Simulation summary

DFT (PBEsol) run on Zr2AuNiCu2In2 (P-4m2) finished: density of states within about 0.2 eV of the Fermi level = 0.234 states/eV per atom, shear modulus (Hill average) = 50.63 GPa, Young's modulus (Hill average) = 135.8 GPa, elastic constant C11 = 226.4 GPa, elastic constant C12 = 72.45 GPa, elastic constant C13 = 127.7 GPa
DFT (r2SCAN) run on Ca4Ni4AlCd (Pmmm), constrained to the Ca4Pt4AlCd lattice (remark: doubtful) finished: density of states within about 0.2 eV of the Fermi level = 0.518 states/eV per atom
HSE12 run on PdAgCu3 (C2/c) finished: density of states within about 0.2 eV of the Fermi level = 0.209 states/eV per atom
GAM run on Cd2Hg3S2Te3 (Imm2), at a pressure of 6 GPa finished: density of states within about 0.2 eV of the Fermi level = 0.358 states/eV per atom